DFT results

Formula; System; Functional; Remark; Result
unsupported 8-cation-layer (010) slab cleaved from ferroelectric o-HfO2 (Pca21); polarization along c, H2O adsorbed on both sides, 2 per side per 26 Å² surface cell; r2SCAN on r2SCAN+rVV10 geometries; "not checked against measurements; sensitive to the arrangement of H"; magnitude of the difference between its faces' vacuum levels 0.00 eV
substrate-free ZrO2 film 6 cation layers thick, cut parallel to the (001) plane of the tetragonal P42/nmc crystal; 2 adsorbed NH3 per face per 26 Å² surface unit cell, indices based on a 3.6 × 3.6 × 5.2 Å unit cell; r2SCAN on r2SCAN+rVV10 geometries; "not checked against measurements; it may have no barrier to the lower form; sensitive to the arrangement of H; only metastable"; magnitude of the difference between its faces' vacuum levels 0.00 eV
a free-standing (100) film of 8 cation layers cut from anatase (I41/amd) TiO2; 2×1 cell, with 4 HF taken up on each face per 72 Å² cell; PBEsol on r2SCAN+rVV10 geometries; "not checked against measurements; sensitive to the arrangement of H"; magnitude of the difference between its faces' vacuum levels 0.00 eV
a free-standing (010) film of 6 cation layers cut from monoclinic (P21/c) Hf0.5Zr0.5O2; Hf and Zr in alternate planes, with 1 H2O taken up on each face per 27 Å² cell; HSE06 on r2SCAN+rVV10 geometries; "not checked against measurements; sensitive to the arrangement of H"; "magnitude of the difference between its faces' vacuum levels 0.23 eV; change in ionisation energy from the bare film (from the bulk band edge, mean of both faces) -1.20 eV"